KCu4S3 in P4/mmm; r2SCAN meta-GGA; mean onsite force constant of the potassium atoms: 27 N/m; mean onsite force constant of the copper atoms: 51 N/m; mean onsite force constant of the sulfur atoms: 110 N/m